First-principles data

Compound	Space group	Theory	Computed electronic band gap [eV]
Cu7AuIn	Imm2	LAK	0.00